First-principles data

* CsK3Tl4O4 (P1): DFT (r2SCAN) computed Eg 1.60 eV